{"compound": "hydroxylated m-ZrO2(-111), 2.3 terminal OH, 2.3 bridging OH and 2.3 H2O nm⁻²", "system": "etch step *Zr + *OH + HF(g) + H2O(g) → *Zr-F + H2O(g) + H2O(g) (HF turning OH into H2O, with H2O as the proton's relay), 1.33 nm² cell", "method": "r2SCAN+rVV10", "slab HOMO energy vs. vacuum before the reaction step [eV]": -6.65, "LUMO level of the slab before the etch step (E_vac = 0) [eV]": -2.17, "position of the slab's highest occupied electronic level after the step and loss of any gaseous product (vacuum level set to zero) [eV]": -6.63, "lowest unoccupied energy level of the slab relative to vacuum after the reaction step and removal of any gaseous product [eV]": -2.20}